First-principles data

Task: estimate the DFT-r2SCAN result for Al3O3N [R-3m].
Answer: mean atomic volume 9.1 Å^3/atom

Task: estimate the DFT-r2SCAN result for RhCuGa2 [Fm-3m].
Answer: mean atomic volume 13.4 Å^3/atom